r2SCAN+rVV10 run on Bi2Hg4TaF12 in #1, wavelength: 633, thickness: 10 finished: polarization-dependent reflectance difference (633 nm) = 70 points
vdW-DF-cx run on LuSe2 in #71 finished: ΔH_f = -1.51 eV per atom
r2SCAN+U run on tenorite (CuO) (remark: without scattering by spins) finished: r2SCAN+U phonon thermal conductivity in the a direction at 300 K from Boltzmann transport theory = 67.54 W/m-K, lattice thermal conductivity along the b axis at 300 K (BTE, r2SCAN+U) = 44.58 W/m-K, phonon thermal conductivity in the c direction at 300 K from the BTE with r2SCAN+U force constants = 34.21 W/m-K, lattice thermal conductivity along the most conductive direction at 300 K (BTE, r2SCAN+U) = 68.95 W/m-K, κ_l,avg (300 K, isotopically pure, BTE, r²SCAN+U) = 49.79 W/m-K [observed: thermal conductivity 13.5 W/(m K) (298 K), thermal conductivity 17.7 W/(m K) (ceramic, 311 K, bulk density 6.76 g/cm3)]
r2SCAN run on LaPtAl3(110) in #107 finished: vacuum work function = 3.80 eV
r2SCAN run on Ni2Be2Si in #116 finished: volume per atom = 10.5 A^3/atom
r2SCAN run on CrVO4-type InPO4 in #63 finished: magnetic moment per atom = 0.00 Bohr magnetons per atom
r2SCAN run on NbF3 in Pm-3m finished: modulus of rigidity (G) = 28 GPa, E-modulus = 77 GPa
r2SCAN run on La3Ti2Ge2Si2N11 in P42bc finished: density = 5.14 g cm⁻³, cohesive energy E_c = 5.84 eV per atom